C<sub>6</sub>N<sub>6</sub>O<sub>3</sub> [P2<sub>1</sub>] (at 2 GPa) was studied in PET-OMat-S+D3(BJ) (machine-learned potential), where its volume equals 11.6 Å³ per atom.
Within GGA-PBEsol, InGeP [P6<sub>3</sub>mc] (-3% biaxial strain in the (11-20) plane) is found to have a volume of 20.6 Å³ per atom.
Within MACE-MPA-0 (machine-learned potential), NiGeF4 [C2/c] (at 3 GPa) is found to have a volume of 12.8 Å³ per atom.
C<sub>10</sub>H<sub>2</sub>I<sub>2</sub>O<sub>2</sub>S<sub>2</sub> [C2/c] was studied in r²SCAN+D3(BJ), where its volume equals 16.0 Å³ per atom.